* bare AlN (101̄0) substrate, In atom (in CH3In; bonded to C, and to 2 N of the surface) of reacted InMe3 (split into CH3In (on N) and 2 × CH3 (on Al)), coverage 1.08 per nm²: r2SCAN+rVV10 (remark: other products may be lower) bond length In-C 2.14 Å, shortest bond length In-N (to the surface) 2.20 Å, longest bond length In-N (to the surface) 2.22 Å, height above the adsorbate-free surface's top heavy atom 1.7 Å
* clean (0001) face of Al₂O₃ in the alpha phase, In atom (in CH3In; bonded to C, and to 3 O of the surface) of reacted InMe3 (split into CH3In (on O) and 2 × CH3 (on Al)), coverage 0.73 per nm²: r2SCAN+rVV10 (remark: other products may be lower) bond length In-C 2.12 Å, shortest bond length In-O (to the surface) 2.15 Å, longest bond length In-O (to the surface) 2.20 Å, height above the adsorbate-free surface's top heavy atom 1.5 Å